## TaPtTe5 (Cmcm), scheme: MBD-FI, parts: layers
HSE06+TS (on r2SCAN+rVV10's structures) results
interlayer binding energy at the HSE06+TS level: 23.1 meV/Å²

## rhombohedral Sb2Te3 (R-3m), scheme: MBD-FI, parts: layers
HSE06+TS (on r2SCAN+rVV10's structures) results
interlayer binding energy at the HSE06+TS level: 17.0 meV/Å²

## PdTeSe (P3m1), scheme: MBD-FI, parts: layers
HSE06+TS (on r2SCAN+rVV10's structures) results
interlayer binding energy at the HSE06+TS level: 42.2 meV/Å²

## Sr$_2$SBr$_2$ (P$\bar{3}$m1), scheme: MBD-FI, parts: layers
HSE06+TS (on r2SCAN+rVV10's structures) results
interlayer binding energy at the HSE06+TS level: 19.4 meV/Å²

## α-As$_2$Se$_3$, scheme: MBD, parts: layers
HSE06+TS (on r2SCAN+D4's structures) results
interlayer binding energy at the HSE06+TS level: 15.3 meV/Å²